Computed values

ordered CoSe0.5S0.5 (space group No. 164)
functional: DFT-r2SCAN
ρ_calc: 7.106 g/cc
average nearest-neighbour interatomic distance: 2.368 Å
unit-cell parameter a: 3.409 Å
c-axis lattice parameter: 21.26 Å
average Co-site bond length (6 nearest neighbors): 2.375 Å